At the r2SCAN level, HoAuO3 (space group No. 11) shows an average volume per atom of 12.6 Å³ per atom. At the r2SCAN level, Sr2Au5Ge3 (space group No. 72) shows an average volume per atom of 21.8 Å³ per atom. According to r2SCAN, Sc6CoRh2 (space group No. 69) has an average volume per atom of 19.5 Å³ per atom. At the r2SCAN level, La3Pt (space group No. 63) shows an average volume per atom of 32.4 Å³ per atom. According to r2SCAN+rVV10, BaAg2SiTe2S2 (space group No. 5) has an average volume per atom of 27.2 Å³ per atom. At the r2SCAN level, La5Ga4 (space group C2/m) shows an average volume per atom of 28.6 Å³ per atom. According to r2SCAN, CoSi4 (space group No. 152) has an average volume per atom of 13.7 Å³ per atom. At the r2SCAN level, Y3NiRu (space group No. 59) shows an average volume per atom of 22.8 Å³ per atom. At the r2SCAN level, ScMgAg (space group No. 107) shows an average volume per atom of 20.6 Å³ per atom. At the r2SCAN level, ordered Zr0.5Ti0.5 (space group No. 26) shows an average volume per atom of 20.4 Å³ per atom. According to r2SCAN, V12Ga3Sb (space group Pmmm) has an average volume per atom of 14.0 Å³ per atom. According to r2SCAN, TaNi2Pt (space group I-4m2) has an average volume per atom of 13.3 Å³ per atom.